BaSrCd2F8 (space group Cm) by r²SCAN => mean distance from Ba to its 9 nearest neighbours 2.758 Å, mean distance from Sr to its 9 nearest neighbours 2.665 Å
CdBa2B2O6 (space group C2/m, no. 12) by HSE => mean distance from Ba to its 9 nearest neighbours 2.826 Å
CdSrBaB2O6 (space group Cm, no. 8) by HSE => mean distance from Ba to its 9 nearest neighbours 2.793 Å, mean distance from Sr to its 9 nearest neighbours 2.732 Å
BaSr7Sn16 (space group Pm) by GGA-PBEsol => mean distance from Ba to its 9 nearest neighbours 3.486 Å, mean distance from Sr to its 9 nearest neighbours 3.473 Å